Simulation summary

According to r²SCAN on HSE06 geometries, a Cu_Ti center in rutile titanium dioxide (charge 0, spin 3/2, about C1 symmetry, nucleus: Ti with 6 O at 1.88 to 2.10 Å, 3.49 Å from the atom with the most spin) (remark: hardly checked against measurements for such a metal; a lower, rearranged state exists; in a test radical the isotropic part was over 25% off the all-electron value) has an isotropic ⁴⁷Ti hyperfine coupling a of -0.56 MHz and an axial ⁴⁷Ti hyperfine coupling b (A∥ = a + 2b) of -0.15 MHz.